First-principles data

melt-quenched amorphous InGaZnO4 (quench rate 3 K/ps), In atom (bonded to 6 O; 3.92 Å from the defect) (the higher in coupling of 2 such) at an O vacancy holding one H (charge +1; as H on metal; the missing O was bonded to 2 In and 1 Ga; nearest metals Ga at 1.8 Å, In at 2.0 Å, In at 2.4 Å, Zn at 3.2 Å and Zn at 3.3 Å) by HSE06 on r²SCAN geometries (remark: such values missed their lab check, which had only other elements; a learned potential made the glass) -> ¹¹⁵In quadrupolar coupling constant C_Q 241 MHz